Na5Ir2HF12 (space group P1) by r2SCAN → net magnetization 0.00 Bohr magnetons per atom
YNaRb2I6 (space group Fm-3m, No. 225) by r2SCAN+rVV10 → net magnetization 0.00 Bohr magnetons per atom
AuNi4Sc (space group F-43m, No. 216) by r2SCAN (remark: the magnetic order is undecided) → net magnetization 0.20 Bohr magnetons per atom
Ag2TmAsS4 (space group C2, No. 5) by r2SCAN+rVV10 (remark: 4f moments left out) → net magnetization 0.00 Bohr magnetons per atom
cubic perovskite MgKCl3 by r2SCAN+rVV10 → net magnetization 0.00 Bohr magnetons per atom
GaZnPt6 (space group Fm-3m, No. 225) by r2SCAN → net magnetization 0.00 Bohr magnetons per atom
Al12Ti20N13 (space group P3m1, No. 156) by r2SCAN → net magnetization 0.00 Bohr magnetons per atom
Sn2LiSe3 (space group C2/c, No. 15) by r2SCAN+rVV10 → net magnetization 0.00 Bohr magnetons per atom
BaLiAs (space group P-6m2, No. 187) by r2SCAN+rVV10 → net magnetization 0.00 Bohr magnetons per atom
InAlI4 (space group I41/a) by r2SCAN+rVV10 → net magnetization 0.00 Bohr magnetons per atom
LiSi5 (space group P-3m1, No. 164) by r2SCAN+rVV10 → net magnetization 0.00 Bohr magnetons per atom
NiLaAsO (space group P4/nmm, No. 129) by r2SCAN → net magnetization 0.00 Bohr magnetons per atom
AlZr2 (space group I4/mmm, No. 139) by PBE → net magnetization 0.00 Bohr magnetons per atom
GaBiO3 (space group Cm, No. 8) by r2SCAN → net magnetization 0.00 Bohr magnetons per atom
SrGeSeS (space group Cmc21, No. 36) by r2SCAN+rVV10 → net magnetization 0.00 Bohr magnetons per atom
Mo2CoGa2B2 (space group Cmmm) by r2SCAN (remark: the magnetic order is undecided) → net magnetization 0.07 Bohr magnetons per atom